First-principles data

[DFT-r2SCAN] triclinic CrMn2Se4 (P-1): electronic DOS at the Fermi energy = 0.16 per eV per atom
[DFT-r2SCAN] monoclinic AgCuY (C2/m): bandwidth of hyperbolic dispersion = 0.00 eV, interband ε2 averaged over 800–2500 nm = 38
[DFT-r2SCAN] tetragonal TaZr2ScO (P4/mmm): minimum scandium–oxygen bond distance d_min = 2.13 Å, minimum zirconium–oxygen bond distance d_min = 2.27 Å, minimum zirconium–tantalum bond distance d_min = 3.12 Å
[DFT-r2SCAN] monoclinic CaNb2O11P2 (C2/c): Vzz(Ca) = 1.75 ×10²¹ V/m², EFG asymmetry parameter η at the Ca site = 0.32, Ca NQCC (absolute value) = 1.72 MHz, frequency of the uppermost Ca NQR line = 0.365 MHz, Vzz(Nb) = 4.62 ×10²¹ V/m², EFG asymmetry parameter η at the Nb site = 0.66
[DFT-r2SCAN] orthorhombic SnAu6Ag (Amm2): lightness in the CIE L*a*b* color space = 88, colour parameter a* = 1, yellowness (b*) = 13, CIE 1976 a,b chroma = 13
[DFT-r2SCAN] PdAg5Au4 (P4/mmm): average net Bader charge per Pd atom = -0.16 e, average net Bader charge per Ag atom = 0.20 e, average net Bader charge per Au atom = -0.21 e
[r²SCAN+rVV10] orthorhombic SnSr2BaS4 (Imma): elastic stiffness C11 = 92.2 GPa, elastic stiffness C12 = 49.4 GPa, elastic stiffness C13 = 18.9 GPa, elastic stiffness C22 = 92.2 GPa, elastic stiffness C23 = 19.0 GPa, elastic stiffness C33 = 124 GPa
[r²SCAN+U+rVV10] trigonal VInSbF6 (P3): Pugh's ratio B/G = 2.02, vl = 2.82 km s⁻¹, shear sound velocity = 1.54 km s⁻¹, Debye sound velocity vD = 1.71 km s⁻¹, characteristic Debye temperature Θ = 202 K, glass limit of κ_lat = 0.51 W m-1 K-1